We ran r2SCAN+rVV10 with HSE06 band edges on monolayer phosphorene on ZrSiSe (remark: this method failed a lab check: a barrier's change between two contacts, against spectra) and found that its Schottky barrier height for electrons is 0.950 eV and its Schottky barrier height for holes is 0.567 eV.

We ran r2SCAN+rVV10 on an AlN(10-10)/YAlO3(110) stack and found that its interface separation energy is 2.55 J m⁻², its shortest interatomic distance across the interface is 1.79 Å and its potential step due to the interface dipole is 0.376 eV.

We ran r2SCAN+rVV10 on a Sn(110)/LaAsTe(001) stack and found that its shortest interatomic distance across the interface is 2.87 Å and its potential step due to the interface dipole is 0.794 eV.

We ran r2SCAN+rVV10 on a SrF2(111)/Ag2O3(110) stack and found that its interface separation energy is 0.623 J m⁻², its shortest interatomic distance across the interface is 2.08 Å and its potential step due to the interface dipole is -0.748 eV.